Calculated properties

Q: What does r²SCAN ΔSCF on r²SCAN+rVV10 geometries give for a C atom (in C4H9S; bonded to 2 H and 2 C; one of 2 alike) of reacted BuSH (split into C4H9S (on Rh) and H (on Rh)) on bare Rh(111) (coverage 1.01 per nm²) (remark: not checked against measurements; other products may be lower)?
A: The core-level C 1s binding-energy shift (relative to C bonded to 2 H and 2 C in gaseous BuSH, the lower in binding energy of 2 such, after adding the adsorbate-free surface's work function) is -1.13 eV, the initial-state part of the C 1s shift (relative to C bonded to 2 H and 2 C in gaseous BuSH, the lower in binding energy of 2 such, after adding the adsorbate-free surface's work function) is 0.96 eV and the final-state (screening) part of the C 1s shift (relative to C bonded to 2 H and 2 C in gaseous BuSH, the lower in binding energy of 2 such, after adding the adsorbate-free surface's work function) is -2.09 eV.